First-principles data

According to r2SCAN, Hf2NbZn3 [P4/mmm] has an average Bader volume per Hf atom of 16.2 Å3, an average Bader volume per Nb atom of 17.3 Å3 and an average Bader volume per Zn atom of 17.7 Å3.
At the HSE06 level, CsTlVS$_3$ [#2] shows a calculated bandgap of 1.90 eV.
At the r2SCAN level, Y$_3$Ni$_2$Ge$_7$ [#65] shows an ε′(633 nm) of -7.8 and an imaginary relative permittivity (2nk) at 633 nm of 24.
According to r²SCAN+rVV10, AlSeBr7 [Pc] has an elastic tensor component C$_{11}$ of 21.6 GPa, an elastic tensor component C$_{12}$ of 5.9 GPa, an elastic tensor component C$_{13}$ of 7.5 GPa, an elastic tensor component C$_{22}$ of 22.4 GPa, an elastic tensor component C$_{23}$ of 10.7 GPa and an elastic tensor component C$_{33}$ of 13.4 GPa.
According to r2SCAN, Y$_{13}$Ru$_2$ [#2] has a mean atomic volume of 31.2 A^3/atom.
According to r2SCAN, Mn$_2$CoIn [#44] has a ⟨q$_{Bader}$⟩(Mn) of 0.31 e, a ⟨q$_{Bader}$⟩(Co) of -0.41 e and a ⟨q$_{Bader}$⟩(In) of -0.21 e.
At the r²SCAN+U level, Rb$_2$AgFeF$_6$ [#225] shows a Rb 4p electron count per atom (filled states) of 6.0, an occupied Rb 4p band centre relative to the VBM of -9.63 eV, an Ag 4d electron count per atom (filled states) of 9.9, an occupied Ag 4d band centre relative to the VBM of -1.13 eV, a Fe 3d electron count per atom (filled states) of 5.5 and an occupied Fe 3d band centre relative to the VBM of -6.73 eV.
At the r²SCAN shifted to the HSE06 gap level, Na$_4$P$_4$O$_8$N$_4$H$_4$·2H$_2$O [#15] shows a refractive index in the long-wavelength limit of 1.56, a high-frequency dielectric constant of 2.42, an optical constant n at 589 nm of 1.57, an optical anisotropy Δn in the long-wavelength limit of 0.015, a double refraction for 589 nm light of 0.014 and a V$_d$ of 71.